Computed values

When Zr3NiPt2Zn3 (space group P-62m) is calculated with DFT-r2SCAN, the shear modulus is 45.2 GPa, the Young's modulus is 123 GPa, the Poisson ratio is 0.37, the density is 10.1 g/cm³, the hydrostatic bulk modulus is 154 GPa and the universal anisotropy index is 1.5.
When Sr3MgGeN4 (space group Pnna) is calculated with DFT-r2SCAN, the shear modulus is 44.5 GPa, the Young's modulus is 113 GPa, the Poisson ratio is 0.27, the density is 4.68 g/cm³, the hydrostatic bulk modulus is 79.4 GPa and the universal anisotropy index is 0.57.